We ran TASK on CuAlSSe [I2₁2₁2₁] and found that its calculated band-gap energy is 2.47 eV.